First-principles data

Calculations on the reaction Si-C + HCl → Si-Cl + H-C of one molecule with one Si-C bond in hydrogenated amorphous silicon carbonitride (SiCN:H) with 39% H (modelled as Si36N22C28H54) (at one 1.87 Å bond picked as typical, with the attacked Si bonded to 1 N and 3 C, and the leaving C to 2 H and 2 Si at angles of 105°, 113° and 117° to the bond, in the product) with r²SCAN+rVV10 (remark: the glass is a bond-switching model) yield a leaving-group distance d(Si–C_lg) at the attacked Si of 3.47 Å, a separation between the Si under attack and the incoming molecule's Cl of 2.08 Å, a distance between the attacking molecule's chlorine and the transferring hydrogen of 2.70 Å and an interatomic distance between the departing C and the migrating H of 1.09 Å.
With r²SCAN+rVV10, we obtain for the reaction Si-CH3 + HF → Si-F + CH4 of one molecule with one Si-CH3 bond in OSG (SiCOH) with one methyl group per three Si atoms (modeled as Si30C10O55H30) (unreacted molecule next to one representative bond, d(Si–C) = 1.83 Å, attacked Si bound to 3 O + 1 C, leaving C to 3 H + 1 Si, angles to the bond at C = 110°, 110°, 112°) (remark: the glass is a bond-switching model) a leaving-group distance d(Si–C_lg) at the attacked Si of 1.83 Å, a separation between the Si under attack and the incoming molecule's F of 3.76 Å, a distance between the attacking molecule's fluorine and the transferring hydrogen of 0.95 Å and an interatomic distance between the departing C and the migrating H of 3.92 Å.
With r²SCAN+rVV10, we obtain for the reaction Si-C + HF → Si-F + H-C of one molecule with one Si-C bond in SiCO glass without hydrogen (carbon content 9 at.%, represented by Si42C10O64) (at one 1.89 Å bond picked as typical, with the attacked Si bonded to 2 O and 2 C, and the leaving C to 4 Si at angles of 84°, 103° and 112° to the bond, in the product) (remark: the glass is a bond-switching model) a leaving-group distance d(Si–C_lg) at the attacked Si of 2.98 Å, a separation between the Si under attack and the incoming molecule's F of 1.61 Å, a distance between the attacking molecule's fluorine and the transferring hydrogen of 3.48 Å and an interatomic distance between the departing C and the migrating H of 1.11 Å.
Calculations on the reaction Si-C + NH3 → Si-NH2 + H-C of one molecule with one Si-C bond in amorphous SiBCN with 8% H (modelled as Si28B24N54C8H10) (at one 1.77 Å bond picked for a low transition state and for a low product, with the attacked Si bonded to 2 N and 1 C, and the leaving C to 1 B and 2 Si at angles of 110° and 117° to the bond, in the product) with r²SCAN+rVV10 (remark: the glass is a bond-switching model; other bonds change too; the attacked bond doesn't fully break) yield a leaving-group distance d(Si–C_lg) at the attacked Si of 1.92 Å, a separation between the Si under attack and the incoming molecule's N of 1.72 Å, a distance between the attacking molecule's nitrogen and the transferring hydrogen of 2.97 Å and an interatomic distance between the departing C and the migrating H of 1.11 Å.
Calculations on the reaction Si-C + NH3 → Si-NH2 + H-C of one molecule with one Si-C bond in Si40O40N18C10H14 model of amorphous SiOCN with 11 at.% hydrogen (at one 1.86 Å bond picked as typical, with the attacked Si bonded to 2 O, 1 N and 1 C, and the leaving C to 2 H and 2 Si at angles of 109°, 110° and 112° to the bond, with the molecule beside it, before it reacts) with r²SCAN+rVV10 (remark: the glass is a bond-switching model) yield a leaving-group distance d(Si–C_lg) at the attacked Si of 1.86 Å, a separation between the Si under attack and the incoming molecule's N of 5.28 Å, a distance between the attacking molecule's nitrogen and the transferring hydrogen of 1.02 Å and an interatomic distance between the departing C and the migrating H of 4.25 Å.
With r²SCAN+rVV10, we obtain for the reaction Si-CH3 + CH3OH → Si-OCH3 + CH4 of one molecule with one Si-CH3 bond in OSG (SiCOH) with two methyl groups per three Si atoms (modeled as Si27C18O45H54) (unreacted molecule next to one representative bond, d(Si–C) = 1.83 Å, attacked Si bound to 3 O + 1 C, leaving C to 3 H + 1 Si, angles to the bond at C = 108°, 111°, 113°) (remark: the glass is a bond-switching model) a leaving-group distance d(Si–C_lg) at the attacked Si of 1.84 Å, a separation between the Si under attack and the incoming molecule's O of 2.96 Å, a distance between the attacking molecule's oxygen and the transferring hydrogen of 0.97 Å and an interatomic distance between the departing C and the migrating H of 2.76 Å.